## BiKSTe (R3m)
optPBE-vdW results
formation enthalpy: -0.80 eV/atom

## YBaSb (I4/mmm)
PET-MAD-S 1.6 (machine-learned potential) results
formation enthalpy: -1.07 eV/atom

## Ca2ScIn9 (I4/mmm)
r²SCAN results
formation enthalpy: -0.40 eV/atom

## Y3Lu3Ta2O14 (C2)
r2SCAN+rVV10 results
remark: doubtful: it includes the strain energy of another functional's geometry
formation enthalpy: -3.79 eV/atom

## MoTl$_{2}$Br$_{5}$I (I4mm)
DFT-LDA results
remark: doubtful: it includes the strain energy of another functional's geometry
formation enthalpy: -1.07 eV/atom

## GaAu$_{2}$NiSc$_{4}$ (R$\bar{3}$m)
r2SCAN+rVV10 results
formation enthalpy: -0.71 eV/atom

## PAs$_{3}$Te$_{6}$ (P2$_{1}$/m)
optPBE-vdW results
remark: doubtful: it includes the strain energy of another functional's geometry
formation enthalpy: 0.07 eV/atom

## Fe6CSi2 (P-62m), spins ferromagnetic
DFT-LDA results
remark: doubtful: it includes the strain energy of another functional's geometry
formation enthalpy: -0.28 eV/atom

## TiVMo2O6 (R3)
r²SCAN results
remark: doubtful: the run may have ended in a false, metastable or unconverged electronic or spin state
formation enthalpy: -2.27 eV/atom

## FeK$_{2}$FCl$_{4}$ (P4/mmm)
GGA-PBEsol results
remark: not the ground state
formation enthalpy: -1.65 eV/atom

## AgIn5 (P4/mmm)
PET-OMAD-S (machine-learned potential) results
formation enthalpy: 0.00 eV/atom

## Pb$_{5}$Se$_{2}$Te$_{3}$ (Immm)
GGA-PBEsol results
formation enthalpy: -0.43 eV/atom

## SnSi$_{3}$O$_{6}$ (R3), ordering with R3 symmetry, 50% of pairs unlike
MACE-MPA-0 (machine-learned potential) results
remark: doubtful: it includes the strain energy of another functional's geometry
formation enthalpy: -2.00 eV/atom

## La$_{6}$As$_{2}$SbBi$_{3}$ (C2/m)
r²SCAN results
formation enthalpy: -1.51 eV/atom

## ZnB2GeO6 (R-3)
r²SCAN results
formation enthalpy: -2.20 eV/atom

## CaBAsO$_{5}$ (P3$_{1}$21)
r²SCAN results
formation enthalpy: -2.39 eV/atom

## Ba2ZnMoO6 (Fm-3m)
HSE results
formation enthalpy: -2.43 eV/atom

## HgZrF6 (P-31c)
SevenNet-l3i5 (machine-learned potential) results
formation enthalpy: -2.86 eV/atom

## MgGaCuPt (F$\bar{4}$3m)
GGA-PBEsol results
formation enthalpy: -0.47 eV/atom

## CaAg2Se4 (I41/a)
LAK results
remark: doubtful: it includes the strain energy of another functional's geometry
formation enthalpy: -0.53 eV/atom

## FeYSi (Pnma)
HSE results
formation enthalpy: -0.12 eV/atom

## ZrWSTe$_{3}$ (P3m1)
HSE results
remark: doubtful: it includes the strain energy of another functional's geometry
formation enthalpy: -0.48 eV/atom

## SrLi$_{2}$AsP (I4mm)
HSE results
remark: doubtful: it includes the strain energy of another functional's geometry
formation enthalpy: -0.94 eV/atom

## MnCdTe$_{2}$ (R3m)
SevenNet-0+D3(BJ) (machine-learned potential) results
remark: not the ground state
formation enthalpy: -0.21 eV/atom